First-principles data

derived from the RPA on the spins' coupling (on r²SCAN+U's orbitals) run on Fe₂O(SO₄)₂·8H₂O [P1̄] finished: lead of the best antiparallel order over parallel spins by the RPA = 184 meV per magnetic atom
HSE run on ZnGa₂S₄ [P1̄] finished: calculated least direct gap = 2.98 eV